First-principles data

DFT-PBE gives a two-dimensional (2D) nanosheet of As$_{2}$SeS$_{2}$ (strained +1% along both in-plane axes) an EA of 3.74 eV. HSE03 gives a sheet of ScBCO (on the lattice of InBCO) (remark: doubtful) an EA of 3.84 eV. DFT-PBEsol gives a two-dimensional (2D) nanosheet of molybdenum disulphide (strained +1.6% along both in-plane axes) an EA of 4.44 eV. DFT-r2SCAN predicts that a sheet of ZnSnBr6 has an EA of 4.93 eV. rev-vdW-DF2 gives an ultrathin sheet of Ge₄SSeTe₂ (in-plane strain: +3.2%, biaxial) an EA of 4.05 eV. DFT-PBE gives a two-dimensional (2D) nanosheet of molybdenum ditelluride (strained -1.2% along both in-plane axes) an EA of 3.65 eV. PBEsol+D3(BJ) gives a two-dimensional (2D) nanosheet of BiSb$_{3}$Te$_{6}$ an EA of 4.32 eV. DFT-HSE06 gives a two-dimensional (2D) nanosheet of GST124 an EA of 3.98 eV.